First-principles data

r²SCAN+rVV10 run on orthorhombic RuCo₂IrRh₂Al₆ in Pmm2 finished: density of states within about 0.4 eV of the Fermi level = 0.253 states/eV per atom
hybrid DFT (HSE06) run on monoclinic Co₄PdMn in Cm finished: density of states within about 0.2 eV of the Fermi level = 0.248 states/eV per atom, spin polarisation near the Fermi level = -12.55 %, largest spin moment on one atom = 3.722 μB
DFT (r2SCAN) run on CoNi3Si4 in Pmc21, -4.5% biaxial strain in the (001) plane finished: volume = 11.2 Å³/atom
rVV10 run on CrPd8 in I4/mmm, spins ferromagnetic finished: density of states within about 0.4 eV of the Fermi level = 1.345 states/eV per atom, spin polarisation near the Fermi level = 31.73 %, largest spin moment on one atom = 2.502 μB
MACE-MPA-0 (machine-learned potential) run on orthorhombic NiFe₆Ge₆ in Immm finished: shear modulus (Hill average) = 58.75 GPa, Young's modulus (Hill average) = 152.7 GPa, Poisson's ratio (Hill average) = 0.299, longitudinal speed of sound in a polycrystal = 5.091 km/s, transverse speed of sound in a polycrystal = 2.724 km/s, elastic Debye temperature = 381.5 K
BLYP run on cubic LiTaRhTl in F-43m finished: bulk modulus = 123 GPa
HSE06+D3 run on triclinic C₁₆H₂₄Cl₂N₂O₄ in P-1, +1% isotropic strain within the (001) plane finished: longest distance from O to its first shell of neighbours = 1.255 Å, strain normal to the (001) plane = -1.026 %
hybrid DFT (HSE06) run on monoclinic LiCdAlTe₃ in Cm (remark: doubtful) finished: hole mass (harmonic mean over directions) = 0.433 m_e
PET-OMat-S (machine-learned potential) run on tetragonal V₅MoSi₂ in P-4m2 (remark: without LO-TO splitting) finished: highest zone-center phonon frequency = 348 cm-1
rVV10 run on Ge2H6O2S in Cmcm (remark: doubtful) finished: hole mass (harmonic mean over directions) = 1.183 m_e
EV93 run on monoclinic CdTiVO₄ in Cm finished: net magnetic moment = 0.41 μB/atom
hybrid DFT (HSE06) run on HfFePd6 in P4/mmm, -1.6% biaxial strain in the (001) plane finished: calculated band gap = 0.00 eV
rMS-RPBEl run on cubic TaWNiAl in F-43m finished: density of states within about 0.2 eV of the Fermi level = 0.671 states/eV per atom, mean Fermi velocity = 2.069 10⁵ m/s
PET-OMAD-S (machine-learned potential) run on Hf2CS MAX phase in P63/mmc, -2% biaxial strain in the (0001) plane finished: volume = 14.1 Å³/atom
DFT (r2SCAN) run on TaNbZn6 in P4/mmm finished: formation energy = -0.15 eV/atom
vdW-DF3-opt2 run on orthorhombic titanium monoselenide in Pnma (remark: doubtful: it includes the strain energy of another functional's geometry) finished: formation energy = -1.18 eV/atom; vs lab value: TiSe (phase not stated): formation enthalpy -222 kJ/mol, or -1.15 eV/atom (298.15 K, provisional value, uncertainty 42 kJ/mol, phase homogeneity range uncertain, calorimetry)
DFT (PBEsol) run on tetragonal TaMo₈ in I4/mmm, pressurized to 6 GPa (remark: doubtful: the k-mesh, or the interpolation on it, may be too coarse) finished: density of states within about 0.2 eV of the Fermi level = 0.548 states/eV per atom
MACE-MPA-0 (machine-learned potential) run on orthorhombic CoNiAs in Pnma finished: elastic Debye temperature = 293.1 K
evGW@r²SCAN run on orthorhombic POCl₃ in Pmn2₁ finished: calculated band gap = 9.63 eV
HSEsol run on CH3Br in P21/c, on the lattice of CH3Cl finished: calculated smallest direct gap = 5.774 eV, hole mass (harmonic mean over directions) = 2.435 m_e
DFT (r2SCAN) run on TaAg8 in I4/mmm, at 2 GPa finished: density of states within about 0.2 eV of the Fermi level = 0.379 states/eV per atom
DFT (PBEsol) run on tetragonal LaFe₄Al₈ in I4/mmm, (001) biaxial strain, ε∥ = -2.25%, ε⊥ = 0 finished: mean distance to the nearest neighbour = 2.556 Å, shortest distance from La to its first shell of neighbours = 2.935 Å, longest distance from La to its first shell of neighbours = 3.272 Å
hybrid DFT (HSE06) run on NbRu4Al3 in Cmmm, -1.6% biaxial strain in the (100) plane finished: volume = 13.4 Å³/atom
HSE06+D3(BJ) run on monoclinic C₇H₁₀O₅ in P2₁, pressurized to 6 GPa finished: lowest optical phonon at the zone centre (negative if imaginary) = 67.20 cm⁻¹
SCAN run on PbTaNO2 in P4/mmm finished: calculated band gap = 0.70 eV
DFT (r2SCAN) run on rhombohedral RuInF₆ in R-3m (remark: not the ground state) finished: largest spin moment on one atom = 1.781 μB
PET-OMat-S (machine-learned potential) run on orthorhombic Mg₃Pt₃Cu₂ in Immm (remark: without LO-TO splitting) finished: highest zone-center phonon frequency = 309 cm-1
r²SCAN+rVV10 run on orthorhombic HfSnZnN in Cmcm finished: lattice constant a = 3.244 Å, lattice constant b = 21.35 Å, lattice constant c = 4.215 Å, density = 8.569 g/cm³, mean distance to the nearest neighbour = 2.205 Å
DFT (r2SCAN) run on trigonal Hg₂ZnSb₂ in P3m1, -1% isotropic strain within the (0001) plane finished: volume = 25.9 Å³/atom
DFT (r2SCAN) run on monoclinic Al₄SiS₄ in Cc finished: volume = 21.0 Å³/atom
HSE06+D3 run on LiH3N3C3Se3Cl in R3m, at 8 GPa finished: calculated smallest direct gap = 1.973 eV
DFT (LDA) run on tetragonal BeNi₂Si in P4/mmm finished: density of states within about 0.2 eV of the Fermi level = 0.421 states/eV per atom, mean Fermi velocity = 6.503 10⁵ m/s